Computed values

r²SCAN+D3(BJ) gives orthorhombic GaAlPSb (#25) a V/N of 24.2 Å^3/atom.